Relaxed structures from a DFT study of Si on Ga's site at the P core of the 90° Shockley partial in GaP (F-43m)

They can include metastable forms and reference structures, such as a clean host or a free molecule. Learned potentials proposed many of the starting structures, and made any amorphous part.

The defect in the dipole's cell (Ga287P288Si, charge +1), relaxed in r2SCAN:
576
Lattice="18.8726 -18.9398 0.0166 21.1277 18.9398 -0.0294 0 0 15.4207" pbc="T T T"
Ga 21.851 -15.376 0.012
P 15.071 -13.016 0.013
P 21.751 -13.014 0.008
Ga 17.307 -12.221 0.012
P 10.56 -9.857 0.022
P 17.278 -9.856 0.008
Ga 19.51 -9.07 0.006
P 19.548 -6.705 0.005
P 26.16 -6.72 0
Ga 28.374 -5.972 0.015
Ga 8.265 -5.875 0.016
Ga 21.775 -5.914 0.002
P 28.443 -3.601 0.019
P 8.174 -3.516 0.013
P 21.902 -3.548 -0.001
Ga 3.655 -2.752 0.013
Ga 17.501 -2.755 -0.001
P 17.838 -0.406 -0.001
Ga 1.053 0.404 0.015
Ga 7.592 0.39 0.048
P 34.076 2.697 0.019
P 20.337 2.762 -0.006
Ga 16.005 3.602 -0.002
Ga 22.575 3.565 -0.008
Ga 36.306 3.562 -0.007
P 16.074 5.946 0.003
P 22.683 5.925 -0.003
P 29.431 5.867 0.035
Ga 18.278 6.718 -0.004
Ga 24.921 6.708 0.002
Ga 31.677 6.691 0.002
P 11.666 9.043 -0.014
P 18.296 9.074 0
P 24.955 9.074 -0.001
Ga 13.875 9.788 0.021
Ga 20.506 9.865 -0.006
Ga 27.192 9.868 0.011
P 20.465 12.228 -0.011
P 27.164 12.236 -0.006
Ga 16.037 12.921 0.012
Ga 22.682 13.022 -0.012
P 22.562 15.382 -0.023
Ga 18.123 16.166 0.003
P 34.788 -3.633 0.053
P 3.296 -0.399 0.068
Ga 29.408 3.481 0.091
P 13.847 12.142 0.055
Ga 30.658 -2.9 0.2
Ga 13.39 0.583 0.231
P 31.261 -0.623 0.755
Ga 11.165 0.58 1.292
P 33.331 -0.66 1.66
P 11.774 -3.428 1.788
P 10.554 2.826 1.823
P 16.327 -16.164 1.938
Ga 18.55 -15.364 1.94
P 18.431 -13.009 1.937
P 25.044 -12.98 1.913
Ga 13.916 -12.25 1.942
Ga 20.651 -12.222 1.934
P 13.911 -9.865 1.934
P 20.616 -9.862 1.931
P 27.223 -9.857 1.913
Ga 16.158 -9.067 1.938
Ga 22.83 -9.069 1.93
Ga 29.445 -9.142 1.926
P 29.44 -6.796 1.932
P 16.199 -6.695 1.94
P 22.861 -6.71 1.928
P 9.451 -6.629 1.939
Ga 18.446 -5.913 1.934
Ga 25.075 -5.938 1.924
Ga 11.713 -5.813 1.874
P 25.173 -3.574 1.92
P 4.821 -3.528 1.948
P 18.576 -3.547 1.938
Si 33.716 -2.923 1.92
Ga 27.381 -2.816 1.933
Ga 14.127 -2.698 1.903
Ga 20.823 -2.746 1.923
P 27.712 -0.457 1.864
P 21.149 -0.392 1.905
Ga 23.41 0.41 1.856
Ga 37.765 0.425 1.896
P 4.073 2.765 1.921
P 17.044 2.759 1.926
P 23.697 2.763 1.91
Ga 32.83 3.438 1.937
Ga 25.973 3.529 1.919
Ga 6.245 3.611 1.889
Ga 19.256 3.556 1.926
Ga 12.716 3.663 1.897
P 32.794 5.838 1.922
P 19.36 5.919 1.926
P 26.054 5.901 1.925
P 12.763 5.992 1.923
Ga 8.372 6.739 1.872
Ga 14.979 6.705 1.931
Ga 21.579 6.716 1.925
P 14.984 9.052 1.947
P 21.613 9.081 1.924
P 28.335 9.069 1.939
Ga 17.188 9.827 1.93
Ga 23.84 9.875 1.925
P 17.156 12.188 1.93
P 23.81 12.241 1.919
Ga 19.355 12.995 1.919
Ga 26.042 13.048 1.924
P 19.236 15.357 1.907
Ga 21.433 16.174 1.904
P 21.107 18.533 1.907
Ga 9.441 -9.024 1.953
Ga 31.647 -6.089 2.029
Ga 7.057 -2.683 1.979
P 14.64 -0.383 1.976
Ga 4.449 0.409 1.979
Ga 16.837 0.394 1.951
Ga 28.308 6.68 1.966
P 6.732 -0.329 2.099
P 30.487 2.655 2.068
P 31.636 -3.715 2.159
Ga 29.859 0.371 2.383
P 11.318 -0.351 3.521
Ga 26.602 0.39 3.745
Ga 26.12 -9.114 3.846
P 12.816 -6.631 3.834
P 28.357 -3.766 3.832
P 21.899 -3.553 3.849
P 34.795 -3.59 3.805
Ga 24.122 -2.764 3.843
Ga 10.759 -2.643 3.768
P 24.398 -0.406 3.818
P 36.611 -0.407 3.765
Ga 1.075 0.409 3.842
Ga 34.337 0.389 3.756
P 34.051 2.73 3.836
P 13.745 2.762 3.812
P 20.35 2.763 3.85
P 7.282 2.886 3.837
Ga 15.952 3.539 3.848
Ga 22.588 3.561 3.842
Ga 36.304 3.557 3.828
Ga 9.48 3.651 3.768
P 22.695 5.927 3.848
P 9.467 5.992 3.794
Ga 11.671 6.736 3.847
P 24.976 9.092 3.849
P 20.457 12.216 3.848
P 27.219 12.293 3.847
Ga 16.034 12.945 3.84
Ga 22.672 13.012 3.844
P 22.547 15.372 3.834
Ga 18.122 16.184 3.803
P 19.651 -16.172 3.866
Ga 21.86 -15.375 3.869
P 15.069 -13.022 3.864
P 21.748 -13.019 3.862
Ga 17.307 -12.226 3.863
Ga 23.953 -12.229 3.854
P 10.56 -9.864 3.874
P 17.28 -9.863 3.861
P 23.912 -9.875 3.854
Ga 19.512 -9.075 3.858
Ga 12.795 -9.023 3.855
P 26.123 -6.77 3.851
P 19.551 -6.712 3.857
Ga 28.341 -6.092 3.861
Ga 15.084 -5.872 3.865
Ga 21.775 -5.915 3.853
Ga 8.339 -5.769 3.873
P 15.183 -3.502 3.873
P 8.357 -3.357 3.875
Ga 3.633 -2.762 3.866
Ga 17.475 -2.738 3.863
P 3.298 -0.404 3.863
P 17.833 -0.39 3.912
Ga 13.529 0.383 3.886
Ga 20.086 0.405 3.864
P 27.073 2.719 3.871
P 16.046 5.902 3.858
P 29.426 5.861 3.92
Ga 18.256 6.69 3.853
Ga 24.935 6.718 3.85
Ga 31.678 6.681 3.858
P 11.663 9.075 3.855
P 18.285 9.052 3.856
Ga 13.884 9.785 3.883
Ga 20.495 9.852 3.852
Ga 27.217 9.905 3.859
P 13.863 12.129 3.927
Ga 29.394 3.475 3.987
Ga 30.458 -2.898 4.121
Ga 7.728 0.579 4.098
P 29.883 -0.599 4.651
Ga 9.948 0.573 5.163
P 27.807 -0.603 5.511
Ga 27.358 -2.915 5.75
P 33.416 -0.454 5.705
Ga 37.74 0.413 5.715
P 10.521 2.82 5.679
Ga 12.724 3.57 5.747
Ga 8.373 6.727 5.737
P 19.205 15.373 5.745
P 21.118 18.544 5.735
P 16.303 -16.171 5.788
Ga 18.533 -15.375 5.792
P 18.422 -13.016 5.793
P 25.04 -12.982 5.795
Ga 13.95 -12.209 5.792
Ga 20.644 -12.229 5.79
P 20.609 -9.868 5.788
P 27.22 -9.865 5.774
P 13.928 -9.838 5.779
Ga 16.171 -9.057 5.786
Ga 22.823 -9.078 5.78
Ga 29.433 -9.128 5.801
Ga 9.441 -9.027 5.802
P 29.428 -6.787 5.809
P 16.211 -6.693 5.78
P 22.85 -6.721 5.782
P 9.45 -6.633 5.799
Ga 25.065 -5.964 5.78
Ga 18.455 -5.912 5.783
Ga 11.709 -5.816 5.781
P 4.797 -3.554 5.786
P 18.587 -3.552 5.779
P 25.148 -3.609 5.774
P 11.761 -3.426 5.779
Ga 20.831 -2.751 5.778
Ga 33.71 -2.81 5.787
Ga 7.018 -2.698 5.784
Ga 14.085 -2.677 5.823
P 21.16 -0.398 5.785
Ga 4.293 0.399 5.822
Ga 16.685 0.402 5.832
Ga 23.387 0.42 5.764
P 4.066 2.767 5.784
P 17.025 2.756 5.781
P 23.682 2.772 5.778
Ga 19.249 3.546 5.775
Ga 32.92 3.546 5.809
Ga 6.247 3.609 5.787
Ga 25.943 3.556 5.775
P 12.752 5.928 5.761
P 19.356 5.913 5.78
P 26.043 5.92 5.785
P 32.845 5.911 5.782
Ga 14.962 6.686 5.787
Ga 21.578 6.708 5.775
Ga 28.295 6.704 5.822
P 14.978 9.039 5.807
P 21.61 9.072 5.778
P 28.33 9.084 5.794
Ga 17.178 9.835 5.774
Ga 23.836 9.863 5.776
P 17.144 12.201 5.769
P 23.801 12.228 5.771
Ga 19.343 13.008 5.768
Ga 26.029 13.028 5.769
Ga 21.414 16.18 5.751
Ga 31.629 -6.056 5.868
P 6.479 -0.384 5.856
P 14.39 -0.326 5.941
P 30.683 2.713 5.931
P 31.604 -3.711 5.952
Ga 31.279 0.426 6.243
P 9.793 -0.375 7.371
Ga 10.402 -2.667 7.617
P 24.55 -0.406 7.63
Ga 26.849 0.393 7.586
Ga 34.539 0.384 7.586
Ga 9.495 3.622 7.623
P 19.641 -16.174 7.722
Ga 21.849 -15.377 7.723
P 15.075 -13.008 7.723
P 21.75 -13.014 7.718
Ga 17.31 -12.216 7.723
Ga 23.947 -12.192 7.71
P 10.561 -9.856 7.732
P 17.28 -9.852 7.718
P 23.922 -9.841 7.71
Ga 19.512 -9.068 7.716
Ga 26.137 -9.077 7.701
Ga 12.804 -9.046 7.711
P 12.844 -6.671 7.688
P 19.55 -6.704 7.715
P 26.159 -6.72 7.71
Ga 28.372 -5.967 7.73
Ga 8.265 -5.875 7.727
Ga 15.104 -5.898 7.711
Ga 21.777 -5.914 7.711
P 28.44 -3.596 7.722
P 34.83 -3.642 7.687
P 8.173 -3.516 7.724
P 15.232 -3.539 7.706
P 21.906 -3.548 7.707
Ga 3.647 -2.753 7.721
Ga 17.502 -2.754 7.71
Ga 24.136 -2.754 7.697
P 17.839 -0.405 7.71
P 36.738 -0.416 7.664
Ga 1.052 0.403 7.729
Ga 20.068 0.407 7.694
P 27.111 2.738 7.677
P 34.081 2.72 7.719
P 7.333 2.773 7.694
P 20.337 2.763 7.706
P 13.814 2.884 7.701
Ga 16.005 3.604 7.709
Ga 22.575 3.566 7.704
Ga 36.309 3.573 7.702
P 16.074 5.948 7.714
P 22.682 5.926 7.709
P 29.431 5.87 7.746
P 9.462 5.964 7.659
Ga 11.672 6.703 7.687
Ga 18.275 6.727 7.705
Ga 24.921 6.708 7.714
Ga 31.678 6.693 7.713
P 11.667 9.044 7.698
P 18.29 9.085 7.708
P 24.954 9.074 7.71
Ga 13.873 9.803 7.735
Ga 20.502 9.871 7.703
Ga 27.191 9.868 7.722
P 20.457 12.233 7.699
P 27.163 12.236 7.706
Ga 16.041 12.946 7.701
Ga 22.675 13.024 7.697
P 22.551 15.384 7.684
Ga 18.12 16.158 7.689
P 3.294 -0.399 7.778
Ga 7.591 0.389 7.759
Ga 29.41 3.485 7.804
P 13.849 12.154 7.777
Ga 30.654 -2.889 7.937
Ga 13.39 0.584 7.941
P 31.26 -0.597 8.462
Ga 11.165 0.58 9.002
P 33.325 -0.596 9.358
P 11.774 -3.428 9.498
P 10.554 2.826 9.534
P 16.323 -16.165 9.648
P 18.43 -13.009 9.647
P 25.04 -12.984 9.623
Ga 20.649 -12.223 9.645
P 13.912 -9.863 9.645
P 20.615 -9.863 9.641
P 27.217 -9.865 9.624
Ga 16.159 -9.065 9.648
Ga 22.829 -9.07 9.64
Ga 29.436 -9.149 9.636
P 29.429 -6.811 9.643
P 22.859 -6.711 9.638
P 9.451 -6.63 9.65
Ga 18.447 -5.912 9.644
Ga 25.073 -5.939 9.635
Ga 11.713 -5.813 9.585
P 25.17 -3.576 9.629
P 18.579 -3.547 9.647
Ga 33.745 -2.918 9.641
Ga 27.379 -2.821 9.643
Ga 14.127 -2.697 9.613
Ga 20.827 -2.747 9.633
P 27.708 -0.461 9.578
P 21.15 -0.393 9.615
Ga 23.411 0.408 9.566
Ga 37.756 0.419 9.607
P 4.071 2.762 9.632
P 17.044 2.76 9.636
P 23.699 2.762 9.62
Ga 32.836 3.443 9.647
Ga 25.975 3.528 9.63
Ga 6.242 3.608 9.599
Ga 19.255 3.561 9.636
Ga 12.716 3.664 9.607
P 32.794 5.842 9.633
P 19.358 5.925 9.635
P 26.055 5.901 9.635
P 12.763 5.993 9.633
Ga 8.368 6.734 9.582
Ga 14.978 6.71 9.641
Ga 21.577 6.72 9.636
P 21.609 9.085 9.634
Ga 17.183 9.846 9.64
Ga 23.836 9.877 9.635
P 17.143 12.204 9.639
P 23.804 12.244 9.629
Ga 19.341 13.005 9.629
Ga 26.037 13.048 9.635
P 19.224 15.364 9.617
Ga 21.42 16.172 9.615
P 21.102 18.533 9.617
Ga 18.544 -15.365 9.651
Ga 13.916 -12.246 9.652
Ga 9.441 -9.025 9.664
P 16.2 -6.694 9.651
Ga 31.621 -6.063 9.745
P 4.813 -3.528 9.659
Ga 7.052 -2.685 9.69
P 14.64 -0.383 9.686
Ga 4.446 0.406 9.69
Ga 16.837 0.395 9.661
Ga 28.309 6.68 9.678
P 14.983 9.055 9.657
P 28.335 9.069 9.65
P 6.73 -0.33 9.809
P 30.489 2.659 9.78
P 31.587 -3.722 9.878
Ga 29.855 0.374 10.086
P 11.318 -0.351 11.231
Ga 34.304 0.395 11.424
P 12.816 -6.631 11.545
Ga 10.758 -2.643 11.478
P 24.397 -0.407 11.53
P 36.593 -0.41 11.472
Ga 26.6 0.388 11.456
P 13.745 2.762 11.523
P 7.282 2.885 11.547
Ga 36.301 3.559 11.539
Ga 9.479 3.651 11.478
P 9.466 5.991 11.504
P 22.536 15.373 11.549
Ga 18.118 16.176 11.536
P 19.648 -16.174 11.577
Ga 21.857 -15.377 11.579
P 15.07 -13.021 11.575
P 21.746 -13.021 11.572
Ga 17.306 -12.225 11.573
Ga 23.95 -12.231 11.565
P 10.561 -9.866 11.586
P 17.28 -9.862 11.571
P 23.908 -9.878 11.565
Ga 19.511 -9.075 11.569
Ga 26.115 -9.118 11.556
Ga 12.795 -9.023 11.566
P 26.116 -6.775 11.562
P 19.551 -6.712 11.567
Ga 28.333 -6.095 11.567
Ga 15.084 -5.872 11.576
Ga 21.775 -5.916 11.564
Ga 8.338 -5.769 11.583
P 28.329 -3.772 11.556
P 21.899 -3.554 11.56
P 34.835 -3.619 11.598
P 15.184 -3.502 11.583
P 8.355 -3.358 11.584
Ga 3.625 -2.763 11.578
Ga 24.122 -2.766 11.555
Ga 17.476 -2.738 11.572
P 3.295 -0.405 11.574
P 17.834 -0.39 11.622
Ga 1.071 0.407 11.552
Ga 13.53 0.383 11.596
Ga 20.086 0.405 11.573
P 27.073 2.717 11.582
P 34.05 2.74 11.553
P 20.349 2.764 11.558
Ga 15.952 3.54 11.557
Ga 22.588 3.561 11.551
P 16.046 5.903 11.566
P 22.695 5.928 11.557
P 29.427 5.86 11.632
Ga 11.67 6.736 11.558
Ga 18.253 6.698 11.564
Ga 24.934 6.719 11.56
Ga 31.68 6.678 11.57
P 11.663 9.073 11.563
P 18.279 9.061 11.567
P 24.975 9.093 11.558
Ga 13.881 9.793 11.59
Ga 20.491 9.858 11.563
Ga 27.216 9.906 11.569
P 13.866 12.132 11.628
P 20.449 12.221 11.558
P 27.217 12.293 11.557
Ga 16.041 12.961 11.574
Ga 22.665 13.014 11.555
Ga 29.395 3.473 11.697
Ga 30.439 -2.921 11.8
Ga 7.727 0.578 11.808
P 29.88 -0.616 12.354
Ga 9.947 0.572 12.872
P 27.806 -0.604 13.223
P 33.421 -0.46 13.403
Ga 37.732 0.408 13.407
P 10.521 2.819 13.389
Ga 8.372 6.726 13.447
P 21.113 18.543 13.446
P 16.301 -16.175 13.499
Ga 18.531 -15.377 13.503
P 18.421 -13.018 13.503
P 25.039 -12.983 13.505
Ga 13.948 -12.212 13.502
Ga 20.643 -12.231 13.501
P 20.608 -9.869 13.499
P 27.219 -9.867 13.484
P 13.927 -9.841 13.49
Ga 16.171 -9.058 13.497
Ga 22.822 -9.079 13.491
Ga 29.432 -9.13 13.508
Ga 9.441 -9.028 13.512
P 29.426 -6.789 13.516
P 16.21 -6.694 13.491
P 22.848 -6.722 13.494
P 9.45 -6.634 13.509
Ga 25.063 -5.964 13.491
Ga 18.455 -5.913 13.493
Ga 11.709 -5.816 13.491
P 4.797 -3.554 13.495
P 18.586 -3.552 13.489
P 25.141 -3.609 13.493
P 11.761 -3.426 13.488
Ga 27.348 -2.912 13.467
Ga 20.831 -2.751 13.489
Ga 33.706 -2.816 13.497
Ga 7.018 -2.698 13.493
Ga 14.086 -2.678 13.532
P 21.159 -0.398 13.495
Ga 4.292 0.398 13.531
Ga 16.685 0.402 13.542
Ga 23.386 0.42 13.475
P 4.065 2.766 13.494
P 17.025 2.756 13.491
P 23.681 2.772 13.488
Ga 19.249 3.546 13.483
Ga 32.919 3.537 13.522
Ga 6.246 3.608 13.497
Ga 12.723 3.569 13.457
Ga 25.942 3.556 13.483
P 12.752 5.927 13.471
P 19.356 5.913 13.487
P 26.043 5.921 13.495
P 32.844 5.904 13.497
Ga 14.962 6.684 13.496
Ga 21.577 6.707 13.484
Ga 28.295 6.704 13.532
P 14.978 9.036 13.513
P 21.609 9.072 13.486
P 28.329 9.084 13.504
Ga 17.179 9.832 13.497
Ga 23.836 9.863 13.486
P 17.145 12.197 13.499
P 23.8 12.227 13.479
Ga 19.343 13.007 13.486
Ga 26.029 13.028 13.479
P 19.205 15.372 13.48
Ga 21.413 16.18 13.478
Ga 31.629 -6.061 13.562
P 31.598 -3.716 13.646
P 6.479 -0.384 13.567
P 30.683 2.699 13.644
P 14.39 -0.326 13.651
Ga 31.284 0.408 13.936
P 9.794 -0.375 15.081
Ga 10.402 -2.667 15.326
P 24.549 -0.405 15.341
Ga 26.848 0.395 15.292
Ga 34.546 0.361 15.28
Ga 9.495 3.622 15.333
P 19.642 -16.174 15.432
Ga 23.948 -12.191 15.42
P 23.923 -9.84 15.421
Ga 26.138 -9.077 15.411
Ga 12.803 -9.048 15.421
P 12.843 -6.672 15.399
Ga 15.104 -5.899 15.421
P 15.231 -3.539 15.416
Ga 24.13 -2.753 15.412
P 36.745 -0.416 15.375
Ga 20.067 0.406 15.403
P 27.108 2.739 15.387
P 7.333 2.774 15.404
P 13.814 2.883 15.411
P 9.462 5.964 15.369
Ga 11.672 6.701 15.397
